spinel MgRh2O4, conduction-band electrons | HSE06+SOC | Seebeck coefficient S at T = 900 K and doping concentration 1e+18 cm⁻³: -733 μV/K | Seebeck coefficient S at T = 900 K and doping concentration 1e+19 cm⁻³: -535 μV/K | Seebeck coefficient S at T = 900 K and doping concentration 1e+20 cm⁻³: -338 μV/K | Seebeck coefficient S at T = 900 K and doping concentration 1e+21 cm⁻³: -156 μV/K
ScSb3Te6 (R-3m), electrons | HSE06+SOC | Seebeck coefficient S at T = 900 K and doping concentration 1e+18 cm⁻³: -351 μV/K | Seebeck coefficient S at T = 900 K and doping concentration 1e+19 cm⁻³: -454 μV/K | Seebeck coefficient S at T = 900 K and doping concentration 1e+20 cm⁻³: -270 μV/K | Seebeck coefficient S at T = 900 K and doping concentration 1e+21 cm⁻³: -109 μV/K
ZnIn2TeS3 (P1, no. 1), conduction-band electrons | r2SCAN+SOC | Seebeck coefficient S at T = 900 K and doping concentration 1e+18 cm⁻³: -440 μV/K | Seebeck coefficient S at T = 900 K and doping concentration 1e+19 cm⁻³: -249 μV/K | Seebeck coefficient S at T = 900 K and doping concentration 1e+20 cm⁻³: -106 μV/K
Sr4Sn4O11 (P1, no. 1), conduction-band electrons | HSE06+SOC | Seebeck coefficient S at T = 900 K and doping concentration 1e+18 cm⁻³: -707 μV/K | Seebeck coefficient S at T = 900 K and doping concentration 1e+19 cm⁻³: -509 μV/K | Seebeck coefficient S at T = 900 K and doping concentration 1e+20 cm⁻³: -314 μV/K | Seebeck coefficient S at T = 900 K and doping concentration 1e+21 cm⁻³: -132 μV/K
HgPdP2O7 (C2/c), holes | r2SCAN+SOC (remark: The undoped crystal's own electrons and holes change the coefficient by 10 μV/K or more up to 10¹⁸ per cm³ at 900 K, and the second set's often at heavier doping and lower temperature too. Those values hang on the gap, and on giving electrons and holes the same relaxation time. r2SCAN usually makes a gap too narrow. HSE06 gives these bands a gap of 3.38 eV; The holes are so heavy that they may hop rather than move in bands, which the calculation assumes) | Seebeck coefficient S at T = 900 K and doping concentration 1e+18 cm⁻³: 818 μV/K | Seebeck coefficient S at T = 900 K and doping concentration 1e+19 cm⁻³: 632 μV/K | Seebeck coefficient S at T = 900 K and doping concentration 1e+20 cm⁻³: 434 μV/K | Seebeck coefficient S at T = 900 K and doping concentration 1e+21 cm⁻³: 233 μV/K
Ba2Ag2SbP (P-6m2), holes | r2SCAN+SOC (remark: The undoped crystal's own electrons and holes change the coefficient by 10 μV/K or more up to 10¹⁸ per cm³ at 300 K, up to 10¹⁹ at 600 K and up to 10²⁰ at 900 K, and the second set's often at heavier doping and lower temperature too. Those values hang on the gap, and on giving electrons and holes the same relaxation time. r2SCAN usually makes a gap too narrow. HSE06 gives these bands a gap of 0.38 eV) | Seebeck coefficient S at T = 900 K and doping concentration 1e+18 cm⁻³: 12 μV/K | Seebeck coefficient S at T = 900 K and doping concentration 1e+19 cm⁻³: 43 μV/K | Seebeck coefficient S at T = 900 K and doping concentration 1e+20 cm⁻³: 131 μV/K
Sr2AuP (P2_1/m, no. 11), valence-band holes | r2SCAN+SOC (remark: The undoped crystal's own electrons and holes change the coefficient by 10 μV/K or more up to 10¹⁹ per cm³ at 900 K, and the second set's often at heavier doping and lower temperature too. Those values hang on the gap, and on giving electrons and holes the same relaxation time. r2SCAN usually makes a gap too narrow. HSE06 gives these bands a gap of 1.18 eV) | Seebeck coefficient S at T = 900 K and doping concentration 1e+18 cm⁻³: 263 μV/K | Seebeck coefficient S at T = 900 K and doping concentration 1e+19 cm⁻³: 558 μV/K | Seebeck coefficient S at T = 900 K and doping concentration 1e+20 cm⁻³: 373 μV/K | Seebeck coefficient S at T = 900 K and doping concentration 1e+21 cm⁻³: 188 μV/K
strontium thioaluminate (Fddd, no. 70), conduction-band electrons | r2SCAN+SOC | Seebeck coefficient S at T = 900 K and doping concentration 1e+18 cm⁻³: -651 μV/K | Seebeck coefficient S at T = 900 K and doping concentration 1e+19 cm⁻³: -454 μV/K | Seebeck coefficient S at T = 900 K and doping concentration 1e+20 cm⁻³: -260 μV/K | Seebeck coefficient S at T = 900 K and doping concentration 1e+21 cm⁻³: -83 μV/K
Cu2ZnSiSe2S2 (C2, no. 5), conduction-band electrons | HSE06+SOC | Seebeck coefficient S at T = 900 K and doping concentration 1e+18 cm⁻³: -455 μV/K | Seebeck coefficient S at T = 900 K and doping concentration 1e+19 cm⁻³: -266 μV/K | Seebeck coefficient S at T = 900 K and doping concentration 1e+20 cm⁻³: -142 μV/K
CuScW2O8 (P-1, no. 2), conduction-band electrons | r2SCAN+SOC (remark: The undoped crystal's own electrons and holes change the coefficient by 10 μV/K or more up to 10¹⁹ per cm³ at 900 K, and the second set's often at heavier doping and lower temperature too. Those values hang on the gap, and on giving electrons and holes the same relaxation time. r2SCAN usually makes a gap too narrow. HSE06 gives these bands a gap of 2.08 eV) | Seebeck coefficient S at T = 900 K and doping concentration 1e+18 cm⁻³: -466 μV/K | Seebeck coefficient S at T = 900 K and doping concentration 1e+19 cm⁻³: -582 μV/K | Seebeck coefficient S at T = 900 K and doping concentration 1e+20 cm⁻³: -396 μV/K | Seebeck coefficient S at T = 900 K and doping concentration 1e+21 cm⁻³: -201 μV/K
pavonite (AgBi3S5), conduction-band electrons | r2SCAN+SOC (remark: The undoped crystal's own electrons and holes change the coefficient by 10 μV/K or more up to 10¹⁹ per cm³ at 600 K and up to 10¹⁹ at 900 K, and the second set's often at heavier doping and lower temperature too. Those values hang on the gap, and on giving electrons and holes the same relaxation time. r2SCAN usually makes a gap too narrow. HSE06 gives these bands a gap of 0.64 eV) | Seebeck coefficient S at T = 900 K and doping concentration 1e+18 cm⁻³: -75 μV/K | Seebeck coefficient S at T = 900 K and doping concentration 1e+19 cm⁻³: -147 μV/K | Seebeck coefficient S at T = 900 K and doping concentration 1e+20 cm⁻³: -182 μV/K | Seebeck coefficient S at T = 900 K and doping concentration 1e+21 cm⁻³: -51 μV/K
Ca3In2P4 (Pnnm, no. 58), valence-band holes | r2SCAN+SOC | Seebeck coefficient S at T = 900 K and doping concentration 1e+18 cm⁻³: 586 μV/K | Seebeck coefficient S at T = 900 K and doping concentration 1e+19 cm⁻³: 397 μV/K | Seebeck coefficient S at T = 900 K and doping concentration 1e+20 cm⁻³: 223 μV/K | Seebeck coefficient S at T = 900 K and doping concentration 1e+21 cm⁻³: 100 μV/K
BiInS2 (C2/m, no. 12), conduction-band electrons | r2SCAN+SOC (remark: The undoped crystal's own electrons and holes change the coefficient by 10 μV/K or more up to 10²⁰ per cm³ at 300 K, up to 10²⁰ at 600 K and up to 10²¹ at 900 K, and the second set's often at heavier doping and lower temperature too. Those values, of which some even have their sign reversed, hang on the overlap, and on giving electrons and holes the same relaxation time. r2SCAN can close a real gap. HSE06 gives these bands no gap) | Seebeck coefficient S at T = 900 K and doping concentration 1e+18 cm⁻³: 13 μV/K | Seebeck coefficient S at T = 900 K and doping concentration 1e+19 cm⁻³: 12 μV/K | Seebeck coefficient S at T = 900 K and doping concentration 1e+20 cm⁻³: 0 μV/K | Seebeck coefficient S at T = 900 K and doping concentration 1e+21 cm⁻³: -66 μV/K
Cd3ZnO4 (P-43m), holes | HSE06+SOC | Seebeck coefficient S at T = 900 K and doping concentration 1e+18 cm⁻³: 792 μV/K | Seebeck coefficient S at T = 900 K and doping concentration 1e+19 cm⁻³: 624 μV/K | Seebeck coefficient S at T = 900 K and doping concentration 1e+20 cm⁻³: 426 μV/K | Seebeck coefficient S at T = 900 K and doping concentration 1e+21 cm⁻³: 232 μV/K
gallium vanadate (I-4, no. 82), valence-band holes | r2SCAN+SOC (remark: The holes are so heavy that they may hop rather than move in bands, which the calculation assumes) | Seebeck coefficient S at T = 900 K and doping concentration 1e+18 cm⁻³: 906 μV/K | Seebeck coefficient S at T = 900 K and doping concentration 1e+19 cm⁻³: 707 μV/K | Seebeck coefficient S at T = 900 K and doping concentration 1e+20 cm⁻³: 509 μV/K | Seebeck coefficient S at T = 900 K and doping concentration 1e+21 cm⁻³: 309 μV/K
Ba3Al3P5 (R-3c, no. 167), valence-band holes | DFT-HSE06 | Seebeck coefficient S at T = 900 K and doping concentration 1e+18 cm⁻³: 684 μV/K | Seebeck coefficient S at T = 900 K and doping concentration 1e+19 cm⁻³: 486 μV/K | Seebeck coefficient S at T = 900 K and doping concentration 1e+20 cm⁻³: 287 μV/K | Seebeck coefficient S at T = 900 K and doping concentration 1e+21 cm⁻³: 87 μV/K